{"compound": "HfS6Sn2", "space_group": "R-3, #148", "system": "under 2 GPa", "method": "optB88-vdW", "lowest optical phonon at the zone centre (negative if imaginary) [cm⁻¹]": 21.91}
{"compound": "Cl6GeLi2Pb", "space_group": "R3, #146", "method": "MACE-MPA-0 (machine-learned potential)", "lowest optical phonon at the zone centre (negative if imaginary) [cm⁻¹]": 47.93}
{"compound": "AuNb7", "space_group": "P4/mmm, #123", "system": "under 8 GPa", "method": "HSE06 hybrid DFT", "lowest optical phonon at the zone centre (negative if imaginary) [cm⁻¹]": 104.7}
{"compound": "Ga2In2SSe3", "space_group": "Pm, #6", "system": "(001) in-plane biaxial strain of -3%", "method": "PET-OMat-S+D3(BJ) (machine-learned potential)", "lowest optical phonon at the zone centre (negative if imaginary) [cm⁻¹]": 44.75}
{"compound": "Ca2O6WZn", "space_group": "I4/m, #87", "method": "DFT (PBEsol)", "lowest optical phonon at the zone centre (negative if imaginary) [cm⁻¹]": -141.9, "mean electronic relative permittivity": 4.974, "long-wavelength refractive index (mean over directions)": 2.230}
{"compound": "rubidium tantalate (RbTaO3)", "space_group": "Pm-3m, #221", "system": "lattice fixed to that of KTaO3", "method": "r2SCAN meta-GGA", "remark": "doubtful: two programs disagree under PBEsol", "lowest optical phonon at the zone centre (negative if imaginary) [cm⁻¹]": 14.75}
{"compound": "Ag3RbTe2", "space_group": "P-3m1, #164", "method": "WC", "remark": "doubtful: it relaxed to a cell whose proportions differ from the given one's by over 8%", "lowest optical phonon at the zone centre (negative if imaginary) [cm⁻¹]": 37.35}
{"compound": "galena (lead sulfide)", "space_group": "Fm-3m, #225", "system": "ε_[110] = +0.5%, uniaxial", "method": "DFT (PBEsol)", "lowest optical phonon at the zone centre (negative if imaginary) [cm⁻¹]": 63.97}